{"compound": "gas-phase reaction GeCl3 → GeCl2 + Cl", "method": "CCSD(T)//PBE0-D3(BJ)", "bond dissociation enthalpy at 298 K [kJ/mol]": 174.3}
{"compound": "gas-phase reaction GeMe3(SiCl3) → GeMe3 + SiCl3", "method": "PBE0-D3(BJ)", "bond dissociation enthalpy at 298 K [kJ/mol]": 316.1, "entropy of reaction at 298 K and 1 bar [J/(mol K)]": 184}
{"compound": "gas-phase reaction WCl2(NMe2)4 → WCl(NMe2)4 + Cl", "method": "PBE0-D3(BJ)", "remark": "the functionals disagree widely", "bond dissociation enthalpy at 298 K [kJ/mol]": 290.8, "entropy of reaction at 298 K and 1 bar [J/(mol K)]": 146}
{"compound": "the gas-phase reaction SnMe3(SH) → SnMe3 + SH", "method": "CCSD(T)//PBE0-D3(BJ)", "remark": "not checked against measurements", "bond dissociation enthalpy at 298 K [kJ/mol]": 323.5}
{"compound": "gas-phase reaction Cu(hfac)2(NCMe) → Cu(hfac)2 + MeCN", "system": "NCMe: acetonitrile, hfac: hexafluoroacetylacetonato", "method": "r²SCAN-D4//PBE0-D3(BJ)", "remark": "this method missed its lab check", "bond dissociation enthalpy at 298 K [kJ/mol]": 44.2}
{"compound": "gas-phase reaction ZnFCl → ZnF + Cl", "method": "ωB97M-V//PBE0-D3(BJ)", "bond dissociation enthalpy at 298 K [kJ/mol]": 429.2, "Gibbs free energy change of the reaction at 298 K and 1 bar [kJ/mol]": 391, "Gibbs free energy change of the reaction at 500 K and 1 bar [kJ/mol]": 364, "Gibbs free energy change of the reaction at 700 K and 1 bar [kJ/mol]": 338}
{"compound": "gas-phase reaction Si(NMe2)3(OiPr) → Si(NMe2)2(OiPr) + NMe2", "method": "ωB97M(2)//PBE0-D3(BJ)", "remark": "not checked against measurements", "bond dissociation enthalpy at 298 K [kJ/mol]": 426.0}
{"compound": "the gas-phase reaction TiCl3(NMe2) → TiCl3 + NMe2", "method": "CCSD(T)//PBE0-D3(BJ)", "remark": "not checked against measurements", "bond dissociation enthalpy at 298 K [kJ/mol]": 321.5}
{"compound": "gas-phase reaction HfCl3(acac) → HfCl2(acac) + Cl", "system": "acac: acetylacetonato", "method": "PBE0-D3(BJ)", "remark": "not checked against measurements", "bond dissociation enthalpy at 298 K [kJ/mol]": 410.9, "entropy of reaction at 298 K and 1 bar [J/(mol K)]": 122}
{"compound": "gas-phase reaction ZrCl4(CO) → ZrCl4 + CO", "method": "CCSD(T)//PBE0-D3(BJ)", "remark": "not checked against measurements", "bond dissociation enthalpy at 298 K [kJ/mol]": 20.2}
{"compound": "gas-phase reaction SeH(NCO) → SeH + NCO", "method": "PBE0-D3(BJ)", "remark": "not checked against measurements", "bond dissociation enthalpy at 298 K [kJ/mol]": 247.8, "entropy of reaction at 298 K and 1 bar [J/(mol K)]": 132}
{"compound": "gas-phase reaction CoCp(chd) → Co(chd) + Cp", "system": "chd: 1,3-cyclohexadiene", "method": "ωB97M(2)//PBE0-D3(BJ)", "remark": "not checked against measurements; far from the other functionals; a ground state's spin is unsure", "bond dissociation enthalpy at 298 K [kJ/mol]": 627.9}
{"compound": "gas-phase reaction GeHMe3 → GeHMe2 + Me", "method": "r²SCAN-D4//PBE0-D3(BJ)", "bond dissociation enthalpy at 298 K [kJ/mol]": 309.2}
{"compound": "gas-phase reaction Zn(NH2)2 → Zn(NH2) + NH2", "method": "r²SCAN-D4//PBE0-D3(BJ)", "remark": "not checked against measurements", "bond dissociation enthalpy at 298 K [kJ/mol]": 338.0}
{"compound": "gas-phase reaction ZrCl(OiPr)3 → ZrCl(OiPr)2 + OiPr", "method": "PBE0-D3(BJ)", "remark": "not checked against measurements", "bond dissociation enthalpy at 298 K [kJ/mol]": 468.9, "entropy of reaction at 298 K and 1 bar [J/(mol K)]": 192}
{"compound": "gas-phase reaction Fe(OAc)3 → Fe(OAc)2 + OAc", "method": "r²SCAN-D4//PBE0-D3(BJ)", "remark": "not checked against measurements", "bond dissociation enthalpy at 298 K [kJ/mol]": 305.3}
{"compound": "gas-phase reaction ScCp2(NMe2) → ScCp2 + NMe2", "method": "PBE0-D3(BJ)", "remark": "not checked against measurements", "bond dissociation enthalpy at 298 K [kJ/mol]": 299.7, "entropy of reaction at 298 K and 1 bar [J/(mol K)]": 218}
{"compound": "gas-phase reaction NbCl4(SH) → NbCl4 + SH", "method": "r²SCAN-D4//PBE0-D3(BJ)", "remark": "not checked against measurements", "bond dissociation enthalpy at 298 K [kJ/mol]": 228.2}
{"compound": "gas-phase reaction MoCl(OiPr)4 → MoCl(OiPr)3 + OiPr", "method": "ωB97M-V//PBE0-D3(BJ)", "remark": "not checked against measurements", "bond dissociation enthalpy at 298 K [kJ/mol]": 270.1, "Gibbs free energy change of the reaction at 298 K and 1 bar [kJ/mol]": 211, "Gibbs free energy change of the reaction at 500 K and 1 bar [kJ/mol]": 169, "Gibbs free energy change of the reaction at 700 K and 1 bar [kJ/mol]": 128}
{"compound": "gas-phase reaction HfI(OMe)3 → HfI(OMe)2 + OMe", "method": "ωB97M(2)//PBE0-D3(BJ)", "remark": "not checked against measurements", "bond dissociation enthalpy at 298 K [kJ/mol]": 498.4}
{"compound": "gas-phase reaction InCl2(OCH2CF3) → InCl2 + OCH2CF3", "method": "PBE0-D3(BJ)", "remark": "not checked against measurements", "bond dissociation enthalpy at 298 K [kJ/mol]": 280.8, "entropy of reaction at 298 K and 1 bar [J/(mol K)]": 187}
{"compound": "gas-phase reaction Li(OtBu) → Li + OtBu", "method": "ωB97M(2)//PBE0-D3(BJ)", "remark": "not checked against measurements", "bond dissociation enthalpy at 298 K [kJ/mol]": 379.5}
{"compound": "gas-phase reaction WCl5(OH) → WCl4(OH) + Cl", "method": "PBE0-D3(BJ)", "bond dissociation enthalpy at 298 K [kJ/mol]": 211.5, "entropy of reaction at 298 K and 1 bar [J/(mol K)]": 142}
{"compound": "gas-phase reaction SnH3(NEtMe) → SnH3 + NEtMe", "method": "PBE0-D3(BJ)", "remark": "not checked against measurements", "bond dissociation enthalpy at 298 K [kJ/mol]": 235.4, "entropy of reaction at 298 K and 1 bar [J/(mol K)]": 172}
{"compound": "gas-phase reaction AlMe2(NEt2) → AlMe(NEt2) + Me", "method": "ωB97M-V//PBE0-D3(BJ)", "remark": "not checked against measurements", "bond dissociation enthalpy at 298 K [kJ/mol]": 363.1, "Gibbs free energy change of the reaction at 298 K and 1 bar [kJ/mol]": 316, "Gibbs free energy change of the reaction at 500 K and 1 bar [kJ/mol]": 282, "Gibbs free energy change of the reaction at 700 K and 1 bar [kJ/mol]": 249}
{"compound": "gas-phase reaction SnCl3(OH) → SnCl3 + OH", "method": "ωB97M(2)//PBE0-D3(BJ)", "remark": "not checked against measurements", "bond dissociation enthalpy at 298 K [kJ/mol]": 364.2}
{"compound": "gas-phase reaction CoCp(CO)(SMe2) → CoCp(SMe2) + CO", "method": "r²SCAN-D4//PBE0-D3(BJ)", "remark": "this method missed its lab check; a ground state's spin is unsure", "bond dissociation enthalpy at 298 K [kJ/mol]": 195.9}
{"compound": "gas-phase reaction BeMe2 → BeMe + Me", "method": "ωB97M-V//PBE0-D3(BJ)", "remark": "not checked against measurements", "bond dissociation enthalpy at 298 K [kJ/mol]": 406.0, "Gibbs free energy change of the reaction at 298 K and 1 bar [kJ/mol]": 364, "Gibbs free energy change of the reaction at 500 K and 1 bar [kJ/mol]": 334, "Gibbs free energy change of the reaction at 700 K and 1 bar [kJ/mol]": 304}
{"compound": "gas-phase reaction GaEt3(NH3) → GaEt3 + NH3", "method": "PBE0-D3(BJ)", "remark": "this method missed its lab check", "bond dissociation enthalpy at 298 K [kJ/mol]": 66.5, "entropy of reaction at 298 K and 1 bar [J/(mol K)]": 134}
{"compound": "gas-phase reaction Ba(allyl)2 → Ba(allyl) + allyl", "method": "ωB97M(2)//PBE0-D3(BJ)", "remark": "not checked against measurements", "bond dissociation enthalpy at 298 K [kJ/mol]": 234.1}
{"compound": "the gas-phase reaction W(NtBu)2(NMe2)2 → W(NtBu)2(NMe2) + NMe2", "method": "ωB97M-V//PBE0-D3(BJ)", "remark": "not checked against measurements", "bond dissociation enthalpy at 298 K [kJ/mol]": 344.5, "Gibbs free energy change of the reaction at 298 K and 1 bar [kJ/mol]": 285, "Gibbs free energy change of the reaction at 500 K and 1 bar [kJ/mol]": 244, "Gibbs free energy change of the reaction at 700 K and 1 bar [kJ/mol]": 203}
{"compound": "gas-phase reaction SiMe → Si + Me", "method": "CCSD(T)//PBE0-D3(BJ)", "bond dissociation enthalpy at 298 K [kJ/mol]": 284.2}